When NbFeP in F-43m is calculated with PET-OMat-S+D3(BJ) (machine-learned potential), the bulk modulus is 212 GPa.
We ran LDA+U on SrCoO$_6$Br in P312, trigonal and found that its bulk modulus is 128 GPa.